r2SCAN+rVV10 run on wurtzite ZnO with Be on 25% of the cation sites, stress-free, one quasi-random Zn36Be12O48 cell (remark: this method missed its lab check) finished: optical permittivity perpendicular to c = 3.87, optical permittivity along c = 3.95
HSE06 on r2SCAN+rVV10 geometries run on polar orthorhombic (Pca21) HfO2 with Mn on 6.25% of the cation sites and compensating vacancies on 3.12% of the O sites, stress-free, one quasi-random Hf30Mn2O62 cell, uniform polarization reversal with the polar and spacer layers swapping roles finished: calculated band gap (at the transition state) = 4.05 eV
PBEsol on r2SCAN geometries run on amorphous Ta36Si14N50 with one added Au atom, relaxed from the largest voids, mean over sites (remark: not checked against measurements; a learned potential made the glass; the glass settled further at some sites) finished: solution energy (against bulk Au) = 0.90 eV
ωB97M-V//ωB97X-D3(BJ) run on the reactant complex of the gas-phase oxidative addition RhCl(CO) + Si2H6 → Rh(SiH3)2Cl(CO), triplet (remark: not checked against measurements) finished: enthalpy at 298 K relative to the separated reactants = -60.5 kJ/mol